Simulation summary

compound & symmetry & system & functional & remark & result & experimental value \\
\hline
orthorhombic Pb$_{2}$Y & Cmce & - & revPBE & doubtful: it includes the strain energy of another functional's geometry & enthalpy of formation -0.27 eV/atom & Pb2Y (phase not stated): formation enthalpy = -111.7 kJ/mol (direct isoperibol calorimetry) \\
CsCu3S2 & P-3m1 & -4.5% uniaxial strain along [1-100], other dimensions held & r²SCAN+D3(BJ) & doubtful & electron effective mass m* 0.46 m_e & - \\
trigonal TiHfS$_{4}$ & P-3m1 & biaxially strained by +2% in the (0001) plane, cell otherwise fixed & rev-vdW-DF2 & without LO-TO splitting & highest Γ-point phonon frequency 331 cm-1 & - \\
cubic Al$_{4}$ZnMgO$_{8}$ & F-43m & (001) in-plane biaxial strain of +1.2% & HSE06@PBE & - & calculated electronic band gap 6.03 eV & - \\
monoclinic Cr$_{2}$CuS$_{2}$Te$_{2}$ & Cm & (100) in-plane biaxial strain of -2.25% & PBEsol & - & DOS near E$_{F}$ (about ±0.4 eV) 0.356 states/eV per atom; spin polarization around the Fermi energy 33.89 %; largest single-site spin moment (m$_{max}$) 2.779 μ_B; ΔE vs. the undeformed cell 7.683 meV per atom; average in-plane normal stress (+ tensile, − compressive) -2.742 GPa & - \\
LiScO2 & R-3m & - & SevenNet-l3i5 (machine-learned potential) & - & mean atomic volume 10.4 Å³/atom & - \\
rocksalt lead selenide & - & - & PW91 & - & calculated E$_{g}$^dir 0.422 eV & smallest direct gap = 0.29 eV (rocksalt, 300 K, direct) \\
cubic VMg$_{3}$O$_{4}$ & Pm-3m & - & r2SCAN & - & largest single-site spin moment (m$_{max}$) 2.152 μ_B & - \\
Co3InO6 & R3 & on the lattice of Ti3InO6 & PBEsol & - & net spin moment 0.37 μ_B/atom & - \\
MgCd3Zn3O7 & Cm & +0.8% uniaxial strain along [001] & MACE-MPA-0 (machine-learned potential) & - & ΔE vs. the undeformed cell 0.357 meV per atom; uniaxial stress (+ tensile, − compressive) 1.015 GPa & - \\
LaCrO2S & P4/mmm & on the lattice of LaTiO2S & PBEsol & - & net spin moment 0.59 μ_B/atom & - \\
tetragonal DyAgO$_{2}$ & I4$_{1}$/amd & - & HSE03 & - & net spin moment 1.25 μ_B/atom & - \\
h-boron nitride & - & (0001) in-plane biaxial strain of -0.5% & LDA & - & ΔE vs. the undeformed cell 1.613 meV per atom; average in-plane normal stress (+ tensile, − compressive) -5.805 GPa & - \\
Ag3Cu3Sn2 & Pmm2 & - & PBE & - & mean atomic volume 17.2 Å³/atom & - \\
sudburyite (PdSb) & P63/mmc & - & PBE & - & DOS near E$_{F}$ (about ±0.2 eV) 0.476 states/eV per atom & - \\
ScBiO2Te & I4mm & -1% biaxial strain in the (110) plane & PBEsol & - & calculated electronic band gap 0.69 eV & - \\
NaSb & P4/mmm & - & PBE+D3 & - & DOS near E$_{F}$ (about ±0.2 eV) 0.307 states/eV per atom; mean Fermi velocity ⟨v$_{F}$⟩ 11.74 10⁵ m/s & - \\
cubic BiTe (bismuth monotelluride) & Fm-3m & - & LDA & - & DOS near E$_{F}$ (about ±0.2 eV) 0.775 states/eV per atom; mean Fermi velocity ⟨v$_{F}$⟩ 12.34 10⁵ m/s & - \\
orthorhombic Al$_{2}$In$_{3}$As$_{2}$Sb$_{3}$ & Imm2 & (001) in-plane biaxial strain of -1.5% & MACE-MPA-0 (machine-learned potential) & - & ΔE vs. the undeformed cell 2.452 meV per atom; average in-plane normal stress (+ tensile, − compressive) -0.857 GPa & - \\
tetragonal ScAsO$_{4}$ (scandium arsenate) & I-4m2 & using the ScSbO$_{4}$ cell parameters & PBEsol & - & calculated electronic band gap 4.33 eV & - \\
cubic Ga$_{4}$CdMgO$_{8}$ & F-43m & -1% [110] uniaxial strain & PBEsol & - & ΔE vs. the undeformed cell 0.677 meV per atom; uniaxial stress (+ tensile, − compressive) -1.829 GPa & - \\
rhombohedral Ni$_{2}$CoTeO$_{6}$ & R3 & (0001) in-plane biaxial strain of +1.5% & PBE & - & perpendicular strain ε$_{⊥}$ along the (0001) normal -1.508 % & - \\
monoclinic Ge$_{3}$Si$_{5}$ & Cm & - & HSE06@PBE & - & calculated E$_{g}$^dir 1.124 eV & - \\
NbRu2 & P6422 & at 4.5 GPa & revTPSS & - & DOS near E$_{F}$ (about ±0.2 eV) 1.213 states/eV per atom & - \\